Computed values

Formula & Symmetry & Theory & N(E$_{F}$) with SOC [per eV per atom] \\
\hline
Sn$_{3}$Au$_{7}$Y$_{3}$ & P6$_{3}$/m & DFT (r2SCAN) & 0.38 \\